Computed values

compound  system  functional  remark  ¹⁷O quadrupolar coupling constant C_Q [MHz]
amorphous InGaZnO4 of low density (4.75 g/cm³)  O atom (bonded to 2 In and 1 Ga at 1.85 to 2.17 Å), defect-free, quenched sample 5  r2SCAN with semicore states  such values missed their lab check; a learned potential made the glass  -3.91